Calculations on an As dangling bond (backed by one Al, one Ga and one In) with added Cl near the interface of Al2O3 on As-terminated In0.5Ga0.5As(001) (1.1 Å into the In0.5Ga0.5As from interface 1, the upper As-terminated (001) face of In0.5Ga0.5As against Al2O3) with HISS (remark: one site in one model; the site was built around H, so may be tight; a lower structure may be missing; the passivant doesn't stay bonded at the defect; the defect moves or rebonds away from this site; not checked against measurements) yield a chlorine binding energy (positive when bound, relative to the free atom) for a charge-conserving reaction at q = 0 of 3.59 eV, a binding energy relative to an isolated Cl atom (positive if bound) with the Fermi level at the valence band maximum of In0.5Ga0.5As of 2.92 eV, a binding energy with respect to free atomic chlorine for a mid-gap Fermi level in In0.5Ga0.5As (positive means favourable) of 3.34 eV and a binding energy with respect to free atomic chlorine for a Fermi level at the In0.5Ga0.5As conduction-band edge (positive means favourable) of 3.53 eV.
With HISS, we obtain for an O vacancy with added Cl near the interface of SiO2 on the (001) surface of Si (model 2) (0.8 Å from interface 1 on the Si side) (remark: one site in one model; the passivant doesn't stay bonded at the defect; its rebonding leaves an atom further out short of a bond; its depth differs with its charge; not checked against measurements) a chlorine binding energy (positive when bound, relative to the free atom) for a charge-conserving reaction at q = 0 of 1.48 eV.